According to SevenNet-0 (machine-learned potential), the (010) surface of PbHfS3 (space group Pnma) (5.7 Å film) has an E_surf of 0.48 J m-2.